Calculated properties

1. orthorhombic WPtSi [Cmcm, no. 63]: MACE-MPA-0 (machine-learned potential) (remark: doubtful: it relaxed to a cell whose proportions differ from the given one's by over 8%) lowest ω_opt(Γ) (< 0 if imaginary) 29.64 cm^-1
2. monoclinic ordered In₀.₂Ga₀.₆Al₀.₂N [Cm, no. 8]: HSE06@PBE computed band gap E_g 2.4 eV
3. monoclinic ordered Mg₀.₅Cd₀.₅CuO₂ [Pm, no. 6]: DFT (PBEsol) avg. NN distance at the Cu site (4 neighbors) 1.955 Å
4. hexagonal NdCoAuSi₃ [P6̄m2, no. 187]: MACE-MPA-0 (machine-learned potential) (remark: not the ground state; without LO-TO splitting) highest optical phonon frequency at Γ 386 cm^-1
5. orthorhombic cobalt monoboride [Pnma, no. 62], -1.5% (001) biaxial strain: DFT (PBEsol) E(ε) − E(0) 5.887 meV per atom, average in-plane normal stress (+ tensile, − compressive) -8.549 GPa
6. monoclinic Cu₂CdSnO₄ [C2/m, no. 12], +0.75% (001) biaxial strain: DFT (PBE) cell length a 12.01 Å, length of lattice vector b 3.318 Å, c lattice constant 5.955 Å, mass per unit volume 6.022 g/cm3, ⟨d_NN⟩ 1.951 Å, distance from copper to the closest atom in its first coordination shell 1.873 Å
7. HSnPO₃, 2D form, uniaxial ΔL/L_0 = +0.75% along the in-plane direction orthogonal to a shortest lattice vector: HSE06@PBE electron affinity χ 1.6 eV
8. tetragonal LaBiAl₂O₆ [I4̄2m, no. 121]: PET-OMat-S (machine-learned potential) (remark: without LO-TO splitting) highest optical phonon frequency at Γ 721 cm^-1
9. elpasolite Cs2LiYCl6 [Fm-3m]: optB88-vdW (remark: doubtful) harmonic mean of the directional hole effective masses 1.562 m_0
10. trigonal PtCuAl₂ [P3m1, no. 156]: DFT (PBE) density of states N(E) averaged over approximately E_F ± 0.2 eV 0.387 states/eV per atom, average Fermi velocity 6.996 10⁵ m/s
11. TiSiO4 [Pmma]: HSE06 hybrid DFT computed band gap E_g 4.8 eV
12. trigonal Pb₃Zn₃TeS₂Se₃ [P31m, no. 157], same cell size and shape as Hg₃Zn₃TeS₂Se₃: DFT (PBE) ⟨d_NN⟩ 2.464 Å, avg. NN distance at the Pb site (4 neighbors) 2.833 Å
13. rhombohedral Fe₄Co₃ [R3, no. 146]: SevenNet-l3i5 (machine-learned potential) c44 60.23 GPa, ν (Hill average) 0.384, longitudinal acoustic velocity (polycrystalline average) 6.503 km s⁻¹, transverse wave speed c_T in a polycrystalline solid 2.819 km s⁻¹, Debye temperature from elastic constants 418.9 K
14. 4H-GeC [P63mc], -2% biaxial strain in the (0001) plane: SCAN volume 12 A^3/atom
15. InGaAl2S5O [P1], -3% biaxial strain in the (001) plane: DFT (PBEsol) longest center-to-vertex distance in the In coordination polyhedron 2.607 Å, ε_⊥ (normal to the (001) plane) 2.102 %
16. rhombohedral BiBPAs [R3m, no. 160]: PBE+D3 (remark: doubtful) average Fermi velocity 5.945 10⁵ m/s